## PbY2Te4 [Pnma], temperature: 300
DFT-r2SCAN results
r2SCAN-BTE phonon thermal conductivity at room temperature, maximised over all directions: 1.07 W/(m K)
Tr(κ_L)/3 of the isotopically pure material at room temperature (BTE, r2SCAN functional): 0.79 W/(m K)
fractional four-phonon contribution to the inverse lifetime of heat-carrying phonons at room temperature from Boltzmann transport theory at the r2SCAN level: 11.2 %
phonon mean free path at 50% cumulative lattice thermal conductivity at room temperature (BTE, r2SCAN): 30.5 nm
phononic thermal conductivity κ_ph parallel to the crystallographic a axis at room temperature from the BTE at the r2SCAN level: 0.72 W/(m K)
component of the lattice thermal conductivity tensor along b at room temperature (DFT-r2SCAN, BTE): 1.07 W/(m K)

## CaBeO2 [P3121]
DFT-r2SCAN results
Debye velocity v_D: 5.75 km/s
maximum sound velocity over all directions: 9.24 km/s
minimum sound velocity over all directions: 4.84 km/s
polycrystalline acoustic impedance: 28.8 MRayl
Cahill–Watson–Pohl κ_L,min at room temperature: 1.56 W/(m K)